Simulation summary

Calculations on the (001) surface of Y3Se2S2 (C2/m) (13.6 Å film) with WC yield a DOS within ~0.2 eV of EF of 0.266 states/eV per atom.
Calculations on the Au1 Bi4 Pd1 (010) surface (P2₁/c, #14) (film 10.2 angstroms in thickness) with DFT (PBEsol) yield a DOS within ~0.2 eV of EF of 0.445 states/eV per atom.